wurtzite-type Ga0.67Sc0.33N(0001) capacitor with C-terminated TiC(111) electrodes at zero bias, 8-cation-layer film, minority cations ordered in zigzag chains, rocksalt TiC electrodes strained to the film lattice, monodomain
functional: r2SCAN+rVV10
remark: the same calculation in HSE06 missed its lab check; the electrode is strained by up to 6.3%; an electrode reconstructed; an interface reacted
electron barrier (interface that the polarization points away from): 1.45 eV
electron barrier (interface that the polarization points toward): 1.63 eV
hole barrier (interface that the polarization points away from): 2.04 eV
hole barrier (interface that the polarization points toward): 1.86 eV

monolayer In2Se2Te in the α-In2Se3 structure with atomic sequence Se–In–Se–In–Te from bottom to top, polarization-flipped form, relaxed in-plane lattice, relative to polar (tetrahedral site at bottom)
functional: PBEsol
remark: not checked against measurements; rough, as the gap is nearly or fully closed; the gap closes away from the polar form, so it's sensitive to the k-mesh
energy relative to the polar form: 2.83 meV per 5-atom cell

amorphous indium-zinc oxide (1:2 In:Zn), In atom (with a share of the trapped electrons; neighbours O at 2.17, 2.20, 2.23, 2.24 and 2.24 Å; nearest metal Zn at 3.17 Å; 2.1 Å from the defect) at an O vacancy (charge 0; the missing O was bonded to 2 In and 2 Zn; nearest metals Zn at 1.7 Å, In at 2.1 Å, In at 2.1 Å, Zn at 2.7 Å and Zn at 3.3 Å)
functional: HSE06 on r2SCAN geometries
remark: such values missed their lab check, which had only other elements; a learned potential made the glass; it may ionize in a larger cell
quadrupole coupling C_Q of ¹¹⁵In: -146 MHz
field-gradient asymmetry η: 0.55

w-AlN, substitutional Zr impurity at the Al site complexed with a substitutional O impurity at the N site (ZrAl–ON), charge 0, spin 1, about Cs symmetry, nucleus: N with 4 Al at 1.91 to 1.93 Å and 1 Zr at 2.69 Å, 2.69 Å from the atom with the most spin
functional: HSE06
remark: the ground state is unsure
net p spin on the atom (in its PAW sphere): 0.024 electrons